Crystal & Symmetry & Theory & Maximum local spin moment [Bohr magnetons] \\
\hline
GdWO4Cl & C2/m & PBEsol & 6.875 \\